{"formula": "Re at the coincidence interface between Mo(110) and bilayer graphene", "case": "interfacial area of 1.12 nm² per solute, 16:22 surface-cell matching, rotated 6.2°, strains of -0.1% and -2.6% applied to the graphene", "xc": "RPBE+D4", "remark": "not checked against measurements; an idealized interface, with no sites tried inside the graphene; its dispersion energy is unsure; its electronic state is unsure", "segregation energy from a substitutional site in bulk Mo (negative if bound) (most stable site) [eV]": -0.01}
{"formula": "As at the Σ5 (310)[001] symmetric tilt grain boundary in bcc Mo", "case": "substituting on the most compressed Mo site, one solute atom per 0.78 nm²", "xc": "r2SCAN", "remark": "this method missed its lab check", "segregation energy from a substitutional site in bulk Mo (negative if bound) [eV]": -0.08}
{"formula": "Sc-segregated Mo(001)/TiN(001) coincidence interface", "case": "substitutional solute on the Mo sublattice at 1.2 Å from the interfacial plane, 0.79 nm² per solute, 8:9 supercell matching, rotation 45°, in-plane strain in TiN of -0.7% and -0.7%", "xc": "r2SCAN", "remark": "not checked against measurements; an idealized interface, with no sites tried inside the TiN", "segregation energy from a substitutional site in bulk Mo (negative if bound) [eV]": -0.72}
{"formula": "indium at the coincidence-lattice interface of molybdenum (110) with the tantalum-terminated (0001) face of WC-type TaN", "case": "one solute atom per 1.05 nm², with TaN strained 1.4% and -0.7% to fit a 15:14 surface-cell match at 0.4° rotation", "xc": "PBEsol", "remark": "not checked against measurements; an idealized interface, with no sites tried inside the TaN", "segregation energy from a substitutional site in bulk Mo (negative if bound) (most stable site) [eV]": -0.36}
{"formula": "Ag segregant at the coincidence interface between Mo(110) and β-Si3N4(0001)", "case": "one solute atom per 1.05 nm², with Si3N4 strained 3.6% and 1.5% to fit a 15:2 surface-cell match at 19.5° rotation", "xc": "RPBE", "remark": "not checked against measurements; an idealized interface, with no sites tried inside the Si3N4", "segregation energy from a substitutional site in bulk Mo (negative if bound) (most stable site) [eV]": -1.28}
{"formula": "Ge at the Mo(110)/bcc Ta(110) coincidence interface", "case": "substitution at the most open Mo site, coverage one solute per 0.63 nm², 9:8 surface-cell coincidence, twist 19.5°, Ta strained 1.1%/1.1%", "xc": "r2SCAN", "remark": "not checked against measurements; an idealized interface, with no sites tried inside the Ta; an atom of the conductor has entered the other material", "segregation energy from a substitutional site in bulk Mo (negative if bound) [eV]": -0.92}